Simulation summary

r2SCAN+D4 with the gap of HSE06, with independent particles run on trigonal Li₄Zn₂P₂S (space group #164) finished: extinction coefficient κ of the film at a wavelength of 248 nm = 1.64, real part of the film's complex refractive index at 248 nm = 3.83
HSE06+D3 run on orthorhombic InSbTe₃ (space group #62) finished: net magnetic moment μ = 0.00 μB/atom
HSE06 run on orthorhombic BeSnP₂ (space group #33) finished: smallest HSE06 direct gap between the first and second conduction bands near the band edge (up to 5 eV) = 0.02 eV
r2SCAN+rVV10 run on trigonal GeSb₂ (space group #164) finished: ΔH_f = 0.13 eV per atom
Boltzmann equation in r2SCAN+rVV10 run on tetragonal Tl₂HgSnTe₄ (space group #121), temperature: 300 finished: average κ_lat (r2SCAN+vdW, 300 K) = 0.30 W/m-K, lattice thermal conductivity along the least conductive direction at room temperature (BTE, r2SCAN) = 0.24 W/m-K, max/min LTC anisotropy at room temperature (DFT-r2SCAN + BTE) = 1.82, average frequency-normalised phonon linewidth at room temperature (Boltzmann transport, r2SCAN) = 7.89 %, fractional contribution of intermode tunnelling to κ_ph at room temperature from the phonon Boltzmann equation in r2SCAN = 22.58 %
HSE06 run on monoclinic GaV₃O₉ (space group #15) finished: calculated energy gap = 3.95 eV
r2SCAN+rVV10 run on tetragonal Cu₂ZnI₄ (space group #121) finished: net magnetic moment μ = 0.00 μB/atom
r2SCAN+U run on olivine LiNiPO₄ finished: ΔH_f = -2.26 eV per atom
r2SCAN run on tetragonal LaMgTaO₅ (space group #129) finished: ΔH_f = -3.29 eV per atom
r2SCAN+rVV10 run on tetragonal AgCd₂GaTe₄ (space group #121) finished: net magnetic moment μ = 0.00 μB/atom
r2SCAN, from the optical spectrum run on cubic Mg₄Cu₄Sn₃Ge (space group #215) finished: plasma frequency ω_p of the free electrons = 6.57 eV
r2SCAN run on rhombohedral MgTi₄O₃ (space group #166) finished: bulk modulus B = 190 GPa